DFT results

Q: What does MS1 give for C1 Ga1 Ta1 Zr1 in #164?
A: The heat of formation is -0.63 eV atom⁻¹.

Q: What does HSE06 give for Ag2 In2 Mg1 Sr1 in #164 (+1% biaxial strain in the (0001) plane) (remark: doubtful)?
A: The energy relative to the unstrained structure is 1.961 meV atom⁻¹.

Q: What does HSE06 give for thoreaulite (Ta2SnO6)?
A: The lattice constant a is 17.27 angstrom, the b lattice parameter is 4.866 angstrom, the c lattice constant is 5.567 angstrom, the mass density is 8.188 g/cm³, the mean NN distance is 1.929 angstrom and the lattice angle β of the conventional cell is 91.59 deg.

Q: What does HSE06 give for Cu2CdSiSe2Te2 in C2 (-3% uniaxial strain along [001])?
A: The distance from tellurium to the furthest atom in its first coordination sphere is 2.818 angstrom and the mean ε_trans is 1.169 %.

Q: What does rev-vdW-DF2 give for ScB3N4 in Cm?
A: The mass density is 3.064 g/cm³, the mean NN distance is 1.526 angstrom, the lattice constant a is 6.100 angstrom, the b lattice parameter is 2.621 angstrom, the c lattice constant is 9.046 angstrom and the lattice angle β of the conventional cell is 90.28 deg.

Task: estimate the HLE17 result for HfZr2Se6 in P-31c (+2% biaxial strain in the (0001) plane).
Answer: theoretical Eg (direct) 1.152 eV

Task: estimate the MACE-MPA-0 (machine-learned potential) result for TiOsFeAl in F-43m (+1.2% biaxial strain in the (001) plane).
Answer: volume 13.8 Å3/atom

Task: estimate the PBEsol result for Mg3 O6 W1 in #146.
Answer: heat of formation -2.62 eV atom⁻¹

Q: What does MACE-MPA-0 (machine-learned potential) give for Ag4 Al1 in #166?
A: The C44 is 22.72 GPa, the ν (Hill average) is 0.355, the longitudinal sound velocity vl (polycrystalline) is 3.594 km s⁻¹, the speed of sound (shear waves, polycrystal) is 1.705 km s⁻¹ and the elastic-constant Debye temperature TD is 219.9 K.

Task: estimate the r²SCAN result for Cu1 Sb1 Te1 in #31.
Answer: volume 24.1 Å3/atom

Q: What does PET-OMat-S (machine-learned potential) give for Mo2 N3 Ti2 in #139?
A: The B0 is 271 GPa.

Q: What does r²SCAN give for LiFeHfSnO6 in R3 (remark: not the ground state)?
A: The volume is 11.2 Å3/atom.

Q: What does LDA give for Co2PtPd in Pmmm?
A: The softest optical mode frequency at q = 0 (negative if unstable) is 101.0 cm^-1.

Q: What does HSE06 give for Ge7 Hf1 N8 O4 in #44?
A: The mass density is 5.306 g/cm³, the mean NN distance is 1.830 angstrom, the lattice constant a is 5.225 angstrom, the b lattice parameter is 10.44 angstrom, the c lattice constant is 9.898 angstrom and the mean Ge-site bond distance (CN = 5) is 1.921 angstrom.

Q: What does PBEsol give for Ba1 O8 P2 Sc1 in #164?
A: The softest optical mode frequency at q = 0 (negative if unstable) is 55.41 cm^-1.

Task: estimate the TASK result for Sr2MnGa2O6 in R-3m (at 5 GPa).
Answer: total magnetic moment per atom 0.27 Bohr magnetons per atom